Simulation summary

r2SCAN + dilute-defect thermodynamics predicts that orthorhombic Ni5Al3 (Cmmm) (0.2 at.% excess Al, with the a axis shorter than b) (remark: this method missed its lab check on diffusion in compounds; a lower form of the defect may exist) has an effective activation energy for diffusion along c via the Ni antisite-vacancy pair at 300 °C (formation + migration) of 4.30 eV.